reaction 53/3 CuAl2(s) + Cu(dmap)2(g) → 2/3 Al2O3(s) + 10/3 Al4C3(s) + 56/3 CuAl(s) + 2 AlN(s) + 12 H2(g), dmap: 1-dimethylamino-2-propoxide by RPBE//rev-vdW-DF2 (remark: this method missed its lab check, putting depositions too far uphill) => electronic reaction energy -9.52 eV, reaction free energy with each gas at 1 bar (200 °C) -17.27 eV, reaction free energy with each gas at 1 bar (300 °C) -18.29 eV, reaction free energy with each gas at 1 bar (400 °C) -19.34 eV
reaction Ru(Me-amd)2(CO)2(g) + 1/8 chd(g) → Ru(s) + 2 CH3NC(CH3)NCH2(g) + 2 CO(g) + 3/4 CH4(g), Me-amd: N,N'-dimethylacetamidinate, chd: 1,3-cyclohexadiene by rev-vdW-DF2 (remark: this method missed its lab check, putting depositions too far uphill) => electronic reaction energy 3.82 eV, reaction free energy with each gas at 1 bar (200 °C) 0.91 eV, reaction free energy with each gas at 1 bar (300 °C) 0.37 eV, reaction free energy with each gas at 1 bar (400 °C) -0.16 eV
reaction Mo(acac)3(g) + 3/4 (CH3)2NNH2(g) → Mo(s) + 3/4 CH3NCH2(g) + 45/8 C2H4(g) + 3 CO2(g) + 3/4 HCN(g), acac: acetylacetonate by RPBE//rev-vdW-DF2 (remark: this method missed its lab check, putting depositions too far uphill) => electronic reaction energy 3.34 eV, reaction free energy with each gas at 1 bar (200 °C) -3.53 eV, reaction free energy with each gas at 1 bar (300 °C) -4.83 eV, reaction free energy with each gas at 1 bar (400 °C) -6.11 eV
reaction 2 RhAl(s) + RhF6(g) → 2 AlF3(s) + 3 Rh(s) by rev-vdW-DF2 (remark: this method missed its lab check, putting depositions too far uphill) => electronic reaction energy -16.15 eV, reaction free energy with each gas at 1 bar (200 °C) -14.95 eV, reaction free energy with each gas at 1 bar (300 °C) -14.73 eV, reaction free energy with each gas at 1 bar (400 °C) -14.50 eV
reaction Ni(dmap)2(g) + SiH4(g) → NiSi(s) + 2 CH3N(CH3)CH2C(CH3)O(g) + 3 H2(g), dmap: 1-dimethylamino-2-propoxide by r2SCAN+rVV10//rev-vdW-DF2 (remark: this method missed its lab check, putting depositions too far uphill) => electronic reaction energy 0.25 eV, reaction free energy with each gas at 1 bar (200 °C) -2.51 eV, reaction free energy with each gas at 1 bar (300 °C) -3.00 eV, reaction free energy with each gas at 1 bar (400 °C) -3.50 eV
reaction 16/3 RuAl(s) + [RuCl2(CO)3]2(g) → 2 Al2O3(s) + 22/3 Ru(s) + 6 C(s) + 2/3 [AlCl3]2(g) by optB88-vdW//rev-vdW-DF2 (remark: this method missed its lab check, putting depositions too far uphill) => electronic reaction energy -20.83 eV, reaction free energy with each gas at 1 bar (200 °C) -19.15 eV, reaction free energy with each gas at 1 bar (300 °C) -18.81 eV, reaction free energy with each gas at 1 bar (400 °C) -18.45 eV
reaction IrCp(CO)2(g) + 25/2 O3(g) → Ir(s) + 5 CO2(g) + 2 CO(g) + 25/2 O2(g) + 5/2 H2O(g) by rev-vdW-DF2 (remark: this method missed its lab check, putting depositions too far uphill) => electronic reaction energy -41.64 eV, reaction free energy with each gas at 1 bar (200 °C) -47.30 eV, reaction free energy with each gas at 1 bar (300 °C) -48.51 eV, reaction free energy with each gas at 1 bar (400 °C) -49.69 eV
reaction Ru(acac)2(CO)2(g) + 8/3 SiH2I2(g) → RuSi(s) + SiI4(g) + 2 CH3CHO(g) + 4/3 CH3CCH(g) + 2/3 SiI2(g) + 4 CO(g) + 3 H2(g), acac: acetylacetonate by optB88-vdW//rev-vdW-DF2 (remark: this method missed its lab check, putting depositions too far uphill) => electronic reaction energy 7.75 eV, reaction free energy with each gas at 1 bar (200 °C) 1.09 eV, reaction free energy with each gas at 1 bar (300 °C) -0.14 eV, reaction free energy with each gas at 1 bar (400 °C) -1.36 eV
reaction 5/2 Mo(s) + HCHO(g) → Mo2C(s) + 1/2 MoO2(s) + H2(g) by RPBE//rev-vdW-DF2 (remark: not checked against measurements) => electronic reaction energy -1.71 eV, reaction free energy with each gas at 1 bar (200 °C) -1.57 eV, reaction free energy with each gas at 1 bar (300 °C) -1.51 eV, reaction free energy with each gas at 1 bar (400 °C) -1.46 eV
the reaction Rh(cod)Cp(g) + 1/4 CH3CH2OH(g) → Rh(s) + cod(g) + CpH(g) + 1/4 CH2CO(g), cod: 1,5-cyclooctadiene by rev-vdW-DF2 (remark: this method missed its lab check, putting depositions too far uphill) => electronic reaction energy 0.80 eV, reaction free energy with each gas at 1 bar (200 °C) -0.18 eV, reaction free energy with each gas at 1 bar (300 °C) -0.38 eV, reaction free energy with each gas at 1 bar (400 °C) -0.56 eV
the reaction [NiCl2]2(g) + 7/5 Si2H6(g) → Ni2Si(s) + 2/5 SiHCl3(g) + 7/5 SiCl2(g) + 4 H2(g) by optB88-vdW//rev-vdW-DF2 (remark: this method missed its lab check, putting depositions too far uphill) => electronic reaction energy -4.62 eV, reaction free energy with each gas at 1 bar (200 °C) -6.33 eV, reaction free energy with each gas at 1 bar (300 °C) -6.65 eV, reaction free energy with each gas at 1 bar (400 °C) -6.97 eV
reaction 1/2 [NiCl2]2(g) + H2(g) → Ni(s) + 2 HCl(g) by optB88-vdW//rev-vdW-DF2 (remark: this method missed its lab check, putting depositions too far uphill) => electronic reaction energy -0.75 eV, reaction free energy with each gas at 1 bar (200 °C) -0.92 eV, reaction free energy with each gas at 1 bar (300 °C) -0.96 eV, reaction free energy with each gas at 1 bar (400 °C) -1.00 eV